First-principles data

At the HSE06@PBE level, an atomically thin sheet of GeBiSbS4 shows an electron affinity of 4.85 eV.

At the DFT-r2SCAN level, an atomically thin sheet of B2NSb (+0.75% in-plane biaxial strain) shows an electron affinity of 4.34 eV.

According to MS2, an atomically thin sheet of CdSnSeTe (+2% in-plane biaxial strain) (remark: doubtful) has an electron affinity of 4.62 eV.

According to TASK, an atomically thin sheet of GeSc2Se4 (remark: doubtful) has an electron affinity of 4.62 eV.

According to revTPSS, an atomically thin sheet of WMoS3Se (+2% in-plane uniaxial strain perpendicular to the shortest lattice vector) (remark: doubtful) has an electron affinity of 4.34 eV.

At the DFT-PBEsol level, an atomically thin sheet of GeSb2Te4 (uniaxial Δa/a0 = +2%, with a the shortest lattice vector) (remark: doubtful) shows an electron affinity of 4.87 eV.

At the DFT-HSE06 level, an atomically thin sheet of GaB3N2P2 (+1% in-plane uniaxial strain perpendicular to the shortest lattice vector) (remark: doubtful) shows an electron affinity of 3.21 eV.

At the DFT (LDA) level, a sheet of In2TeSe (remark: doubtful) shows an electron affinity of 4.62 eV.

At the DFT-HSE06 level, an atomically thin sheet of Tl2O shows an electron affinity of 3.71 eV.

According to WC, an atomically thin sheet of MgCl2 (-0.5% in-plane biaxial strain) has an electron affinity of 1.91 eV.

At the rSCAN level, an atomically thin sheet of In3GaTe4 (uniaxial Δa/a0 = -0.75%, with a the shortest lattice vector) (remark: doubtful) shows an electron affinity of 4.02 eV.

At the DFT-r2SCAN level, an atomically thin sheet of WMo2S6 (+4.5% in-plane biaxial strain) shows an electron affinity of 5.10 eV.

At the PBEsol+D3 level, a sheet of Sb2S3 (-0.8% uniaxial strain along a shortest lattice vector) shows an electron affinity of 4.19 eV.

At the DFT-PBEsol level, an atomically thin sheet of As4S3Te3 (-1.5% in-plane biaxial strain) (remark: doubtful) shows an electron affinity of 5.01 eV.

At the DFT-r2SCAN level, an atomically thin sheet of USbAsO6 (remark: doubtful) shows an electron affinity of 4.19 eV.

According to rSCAN, an atomically thin sheet of ZrS2 has an electron affinity of 5.30 eV.